First-principles data

Crystal & Space group & Theory & Result \\
\hline
Heusler Ru2TaAl & Fm-3m & PBE & magnetization M 0.00 μ_B/atom \\
Al$_{3}$B$_{2}$P$_{5}$O$_{20}$ & C2 & r²SCAN & cell volume per atom 13.0 Å³ per atom \\
YMnSi & Pnma & r²SCAN & magnetization M 0.00 μ_B/atom \\
CdNiTc$_{2}$O$_{6}$ & Pc & r²SCAN+U & cell volume per atom 11.1 Å³ per atom \\
CdNiF$_{4}$ & P2$_{1}$/c & r²SCAN+U & max. atomic moment 1.75 Bohr magnetons; J$_{s}$ 0.00 T; magnetic energy difference ΔE = E$_{other}$ − E$_{FM}$ (lowest-energy other order) -15 meV per magnetic atom \\
Mo$_{3}$SeBr$_{7}$ & P3m1 & r²SCAN+U+rVV10 & max. atomic moment 2.33 Bohr magnetons; J$_{s}$ 0.00 T \\
Tl$_{2}$Cd$_{3}$Te$_{4}$ & P$\bar{3}$m1 & r²SCAN+rVV10 & elastic shear modulus 12 GPa; modulus of elasticity in tension 32 GPa \\
Rb$_{5}$Fe$_{4}$O$_{9}$ & C2 & r²SCAN+U & max. atomic moment 3.67 Bohr magnetons; J$_{s}$ 0.00 T; absolute value of the spin polarization at E$_{F}$ 0.0 %; magnetic energy difference ΔE = E$_{other}$ − E$_{FM}$ (lowest-energy other order) -199 meV per magnetic atom \\
Tl$_{2}$HgTe$_{4}$ & Fddd & HSE06 & calculated E$_{g}$ 0.00 eV \\
GeI$_{2}$ & P6$_{3}$mc & r²SCAN+D4 & mass per unit volume 4.98 g/cm^3; energy relative to competing phases -26 meV/atom \\
LiBiO$_{2}$ & Ibam & r²SCAN & mass per unit volume 7.17 g/cm^3; energy relative to competing phases 6 meV/atom; atomisation energy per atom 3.98 eV per atom \\
Cs$_{9}$Ni$_{8}$O$_{17}$ & P$\bar{1}$ & r²SCAN & enthalpy of formation -1.29 eV per atom \\